First-principles data

Task: estimate the r2SCAN+rVV10, from the Fermi surface result for Ba3Ag2 in I4/mmm.
Answer: mean free-carrier plasma frequency ω_pl 3.42 eV

Q: What does r2SCAN give for a (112)-oriented surface of double perovskite strontium magnesium tungstate in I4/m (remark: perhaps lowered by a distortion)?
A: The surface energy σ is 1.2 J/m^2.

Q: What does r2SCANh give for Ba2BiNbO6 in R-3 (remark: without LO-TO splitting)?
A: The highest optical phonon frequency at Γ is 769 cm⁻¹.

Task: estimate the harmonic phonons in HSE06 (as a correction to r2SCAN's) result for Ag2CdGeS4 in Pmn21.
Answer: HSE06 mean phonon frequency ⟨ω⟩ 182 cm⁻¹, zero-point vibrational energy calculated with HSE06 33.8 meV atom⁻¹, HSE06-calculated lowest vibrational frequency among modes that double the unit cell (negative for an unstable mode) 29 cm⁻¹, upper limit of the phonon spectrum calculated with HSE06 413 cm⁻¹, one-dimensional root-mean-square displacement of germanium at 0 K (HSE06) 0.0416 Å and Ge mean force constant ⟨F⟩ from HSE06 259 N/m

Task: estimate the r2SCAN result for Ga4Al2O9 in P-3c1.
Answer: formation energy per atom -2.5 eV per atom

Task: estimate the the Bethe-Salpeter equation (on r2SCAN's bands) result for AgScO2 in P63/mmc (gap: HSE06).
Answer: lowest singlet exciton binding energy from the Bethe–Salpeter equation 0.263 eV, energy offset ΔE of the lowest optically bright exciton from the lowest singlet state 94 meV, E(first non-dark singlet) − E(S_1) 94 meV, total oscillator strength f_tot of the first bright exciton 11.71 per nm³ and lowest bright exciton oscillator strength for optimally polarised light 17.6 per nm³

Task: estimate the r2SCAN result for Co3Ga in P63/mmc.
Answer: volume per atom 11 A^3/atom

Q: What does DD-r2SCANH with spin-orbit coupling give for ThNCl (thorium nitride chloride) in P4/nmm?
A: The E_g^dir − E_g (DD-r2SCANH) is 0.31 eV.

Task: estimate the r2SCAN result for Tl2GeS3 in P-1.
Answer: theoretical band-gap energy 1.9 eV
In the lab, Tl2GeS3 (P-1) shows a band gap of 2.3 eV.

Task: estimate the AMSET without the carriers' screening of phonons (r2SCAN's bands fitted to HSE06's, with spin-orbit coupling) result for CuAuS in Cmcm.
Answer: Fröhlich scattering fraction for electrons in the impurity-free crystal at 600 K 92 %, n-type power factor anisotropy at 600 K (AMSET, best-axis peak over worst-axis value at the same doping) 3.2, n-type PF_max at 600 K (AMSET, best axis) 24.5 μW/(cm K²), σ (AMSET, n_e = 10¹⁹ cm⁻³, T = 600 K) 80 S/cm and μ_n from AMSET at 600 K and 10¹⁹ electrons/cm³ 50 cm²/(V s)

Q: What does r2SCAN give for Nd2Cu2Hg in Cmmm?
A: The shear elastic modulus is 18 GPa and the Young modulus is 51 GPa.

Q: What does r2SCAN give for YTa3O9 in P21/m?
A: The LTC in the direction of easiest heat flow at 300 K from the phonon Boltzmann equation at the r2SCAN level is 8.23 W/m-K.